NbVO4 [Cmmm] (+0.75% strain applied along the [001] axis) was studied in MACE-MPA-0 (machine-learned potential), where its total energy per atom referenced to zero strain equals 0.516 meV/atom and its axial stress under uniaxial loading (tensile positive) equals 1.874 GPa. Within PET-OMat-S (machine-learned potential), AgCrS2 [R3m] ((0001)-plane biaxial strain: -1.5%) is found to have a total energy per atom referenced to zero strain of 2.906 meV/atom and an average in-plane stress (tensile positive) of -1.716 GPa. Within PBE, SrPbTi2O6 [I-42m] ((110)-plane biaxial strain: +0.75%) is found to have a total energy per atom referenced to zero strain of 1.199 meV/atom and an average in-plane stress (tensile positive) of 2.312 GPa. Co3Pd [Imm2] ((010)-plane biaxial strain: -1.2%) was studied in PET-OMat-S (machine-learned potential), where its total energy per atom referenced to zero strain equals 4.016 meV/atom and its average in-plane stress (tensile positive) equals -4.559 GPa. Within MACE-MPA-0 (machine-learned potential), ordered Mg0.5Zn0.5O [P3m1] (+0.8% strain applied along the [0001] axis) is found to have a total energy per atom referenced to zero strain of 0.301 meV/atom and an axial stress under uniaxial loading (tensile positive) of 0.993 GPa. ScAlN2 [P4/mmm] (-1% uniaxial strain along [100]) was studied in PBEsol, where its total energy per atom referenced to zero strain equals 1.561 meV/atom and its axial stress under uniaxial loading (tensile positive) equals -4.605 GPa. SnSi11 [P3m1] (-2.25% (0001) biaxial strain, out-of-plane dimension fixed) was studied in PET-OMat-S (machine-learned potential), where its total energy per atom referenced to zero strain equals 14.05 meV/atom and its average in-plane stress (tensile positive) equals -4.934 GPa. Sr2TiSnO6 [P4mm] ((001)-plane biaxial strain: +0.75%) was studied in rigid-ion Morse (force field) (remark: doubtful), where its total energy per atom referenced to zero strain equals 1.307 meV/atom and its average in-plane stress (tensile positive) equals 2.152 GPa. A sheet of LuNbSe4 (+1.5% uniaxial strain in its plane, at right angles to a shortest lattice vector, other dimensions held) was studied in PET-OMat-S (machine-learned potential), where its total energy per atom referenced to zero strain equals 1.506 meV/atom and its uniaxial stress (tension positive) equals 0.770 N/m. HfZr4C2N3 [R-3m] (+2.4% strain applied along the [0001] axis) was studied in PET-OMat-S (machine-learned potential), where its total energy per atom referenced to zero strain equals 7.436 meV/atom and its axial stress under uniaxial loading (tensile positive) equals 8.005 GPa. Within MACE-MPA-0 (machine-learned potential), La3NbO7 [Cmcm] (-4.5% uniaxial deformation along [100], cell otherwise fixed) is found to have a total energy per atom referenced to zero strain of 25.93 meV/atom and an axial stress under uniaxial loading (tensile positive) of -12.31 GPa. Within MACE-MPA-0 (machine-learned potential), Hf2TiWO8 [Pmmm] (+2.4% strain applied along the [100] axis) is found to have a total energy per atom referenced to zero strain of 5.794 meV/atom and an axial stress under uniaxial loading (tensile positive) of 6.363 GPa. Within PET-MAD-S 1.6 (machine-learned potential), Ta5NbV2C8 [P2/m] (+1.5% uniaxial deformation along [100], cell otherwise fixed) is found to have a total energy per atom referenced to zero strain of 3.209 meV/atom and an axial stress under uniaxial loading (tensile positive) of 6.388 GPa. Within PBEsol, ordered In0.25Ga0.75As [P-43m] ((001)-plane biaxial strain: -2.4%) (remark: doubtful) is found to have a total energy per atom referenced to zero strain of 9.270 meV/atom. Within PBE, ScGa2AlO6 [R3] (shear strain of +4.5% between the [0001] and [11-20] directions) is found to have a total energy per atom referenced to zero strain of 5.277 meV/atom and a shearing stress of 3.615 GPa. An atomically thin sheet of ordered In0.75Ga0.25Se (uniaxially strained in-plane by +1.2%, normal to a shortest lattice vector) was studied in PET-OMat-S (machine-learned potential), where its total energy per atom referenced to zero strain equals 0.738 meV/atom and its uniaxial stress (tension positive) equals 0.564 N/m.